DFT results

Compound & Method & Signed inversion gap at the HSE06 level (positive if normal, negative if inverted) [eV] & Bandgap calculated using HSE06 with SOC [eV] & HSE06 topological band gap [eV] \\
\hline
beta-PbO2 & HSE06 with spin-orbit coupling & 0.17 & 0.03 & 0.00 \\